First-principles data

| crystal | symmetry | case | theory | remark | CBM effective mass [m₀] |
|---|---|---|---|---|---|
| C18H10S4 | P-1 | at 4 GPa | rVV10 | - | 0.72 |
| C6Cl4S4 | P21/c | - | rVV10 | - | 1.51 |
| C4H4N8O2 | P21/c | +1.2% uniaxial strain along [001] | r2SCAN+D3(BJ) | - | 5.33 |
| C10H2I2O2S2 | P21/c | at 1.5 GPa | HSE06+D3(BJ) | doubtful | 2.15 |